Simulation summary

1. monoclinic ZrO2, Sc-on-Zr substitution complexed with a N-on-O substitution, charge +1, spin 1/2, on the O site with 3 Zr at a mean 2.09 Å, about C1 symmetry, nucleus: Zr with 7 O at 2.04 to 2.29 Å, 3.11 Å from the atom with the most spin: r²SCAN on HSE06 geometries (remark: the isotropic part lacks core polarization; in a test radical the isotropic part was over 25% off the all-electron value) anisotropic component (A∥ − A_iso)/2 of the ⁹¹Zr hyperfine tensor -2.83 MHz
2. HfZrO4 (space group Pc), W on Hf's site next to a vacancy of Zr, polar orthorhombic phase, Hf and Zr in alternate (001) planes, charge -1, spin 1/2, about C1 symmetry, nucleus: Zr with 7 O at 2.00 to 2.29 Å, 2.13 Å from the atom with the most spin: PBEsol on HSE06 geometries (remark: this charge is never the stable one; the isotropic part lacks core polarization) anisotropic component (A∥ − A_iso)/2 of the ⁹¹Zr hyperfine tensor -1.60 MHz
3. β-Ga2O3 (space group C2/m), Zr-on-Ga substitution complexed with a Be-on-Ga substitution, charge +1, spin 1/2, on the Ga site with 4 O at a mean 1.84 Å and the Ga site with 6 O at a mean 2.00 Å, about C1 symmetry, nucleus: Zr with 6 O at 2.02 to 2.16 Å, part of the defect, 4.69 Å from the atom with the most spin: PBEsol on HSE06 geometries (remark: the isotropic part lacks core polarization) anisotropic component (A∥ − A_iso)/2 of the ⁹¹Zr hyperfine tensor -0.06 MHz
4. zircon (ZrSiO4), Al-on-Si substitution complexed with an Al-on-Si substitution, charge -1, spin 1/2, about Cs symmetry, nucleus: Zr with 8 O at 2.08 to 2.32 Å, 2.22 Å from the atom with the most spin: PBEsol on HSE06 geometries (remark: this charge is never the stable one; the isotropic part lacks core polarization) anisotropic component (A∥ − A_iso)/2 of the ⁹¹Zr hyperfine tensor 0.30 MHz
5. monoclinic HfO2 (space group P21/c), Zr-on-Hf substitution complexed with a Sn-on-Hf substitution, charge -1, spin 1/2, about C1 symmetry, nucleus: Zr with 7 O at 2.02 to 2.27 Å, part of the defect, 3.87 Å from the atom with the most spin: r²SCAN on HSE06 geometries (remark: this charge is never the stable one; the isotropic part lacks core polarization; in a test radical the isotropic part was over 25% off the all-electron value) anisotropic component (A∥ − A_iso)/2 of the ⁹¹Zr hyperfine tensor -0.93 MHz